Simulation summary

* reaction HfH(cyclo[CCHCHCHCH])CpCl* → Hf(cyclo[CCHCHCHCH])CpCl* + H* on Hf/N-terminated HfN(100): harmonic transition-state theory on RPBE//rev-vdW-DF2 log10 k_fwd (s⁻¹) at 200 °C 6.4, log10 k_fwd (s⁻¹) at 300 °C 7.6, log10 k_fwd (s⁻¹) at 400 °C 8.5, log10 k_b (s⁻¹ per site, unit coverages) at 300 °C 10.3
* CH2C* + O* → CHC* + OH* step on the (100) surface of Ir: harmonic transition-state theory on optB88-vdW//rev-vdW-DF2 (remark: the same calculation in rev-vdW-DF2 missed its lab check on barriers; a stray imaginary mode, so a lower structure may lie near) log10(k_f/s⁻¹) at 200 °C, per site at unit coverages 3.6, log10(k_f/s⁻¹) at 300 °C, per site at unit coverages 5.4, log10(k_f/s⁻¹) at 400 °C, per site at unit coverages 6.6, log10 k_b (s⁻¹ per site, unit coverages) at 300 °C 2.5